Compound & Space group & System & Method & Remark & Result \\
\hline
Zr₄Co₂NiZn & No. 166 & - & mBEEF & - & density of states within about 0.2 eV of the Fermi energy 0.978 states/eV per atom \\
NiCuAl & No. 74 & - & DFT-LDA & - & density of states within about 0.2 eV of the Fermi energy 0.492 states/eV per atom \\
Ag₃In₄Sn & No. 99 & on the lattice of Ni3In4Sn & WC & doubtful & density of states within about 0.2 eV of the Fermi energy 0.326 states/eV per atom \\
CrO3 & Pm-3m & - & DFT (PBEsol) & not the ground state; doubtful & density of states within about 0.2 eV of the Fermi energy 0.988 states/eV per atom; mean magnitude of the group velocity on the Fermi surface 2.761 10⁵ m/s; largest on-site spin moment 2.372 Bohr magnetons \\
CeMg2Si2-type BaPd₂As₂ & - & at 3 GPa & r2SCAN meta-GGA & - & density of states within about 0.2 eV of the Fermi energy 0.342 states/eV per atom; ΔH relative to I4/mmm -10.13 meV per atom \\
Co₃Ga & No. 63 & no spin & HSE06 hybrid DFT & - & density of states within about 0.2 eV of the Fermi energy 0.482 states/eV per atom; energy relative to the ferromagnetically initialized state 1103 meV per Co atom \\
uranium dialuminide & No. 227 & +3% uniaxial strain along [001] & DFT (PBEsol) & - & density of states within about 0.2 eV of the Fermi energy 1.829 states/eV per atom; spin polarisation near the Fermi level 39.83 %; largest on-site spin moment 2.044 Bohr magnetons; E(ε) − E(0) 9.717 meV per atom; applied uniaxial stress (σ > 0 for tension) 5.398 GPa \\
Ge₂Al₂S₅ & No. 164 & - & rev-vdW-DF2 & - & density of states within about 0.2 eV of the Fermi energy 0.047 states/eV per atom \\
YTi₂S₄I & No. 123 & -3% biaxial strain in the (001) plane, other dimensions held & DFT (PBEsol) & - & density of states within about 0.2 eV of the Fermi energy 0.463 states/eV per atom; E(ε) − E(0) 36.43 meV per atom; avg. in-plane stress (+ = tension) -8.326 GPa \\
Nb4W2CoNi & R-3m & -1% biaxial strain in the (0001) plane & DFT-LDA & - & density of states within about 0.2 eV of the Fermi energy 0.916 states/eV per atom; spin polarisation near the Fermi level 13.19 %; largest on-site spin moment 0.614 Bohr magnetons; E(ε) − E(0) 3.485 meV per atom; avg. in-plane stress (+ = tension) -3.707 GPa \\
beta-manganese monoboride & - & - & DFT (PBEsol) & - & density of states within about 0.2 eV of the Fermi energy 0.599 states/eV per atom; spin polarisation near the Fermi level 31.77 %; largest on-site spin moment 1.823 Bohr magnetons \\
Ca₃Ag₂Sn & No. 123 & - & rMS-RPBEl & - & density of states within about 0.2 eV of the Fermi energy 0.520 states/eV per atom \\